Simulation summary

YAgSSe in P21, (100) surface, 12.5 Å film by LDA -> IP 5.48 eV
In9Sn2Bi in P4/mmm, neutral Bi-on-Sn antisite defect, 24-atom cell by PBEsol -> density of states N(E) averaged over approximately EF ± 0.4 eV 0.502 states/eV per atom
Sr2PtCu3As4 in P-4m2, Pb on the As site (site 2 of 3), 12.5% Pb by PBEsol -> density of states N(E) averaged over approximately EF ± 0.4 eV 0.339 states/eV per atom
Ti5Sb3 in P63/mcm, Hf on the Ti site (8-fold site), 1 in 20 by PBEsol -> substitution energy E_sub 0.42 eV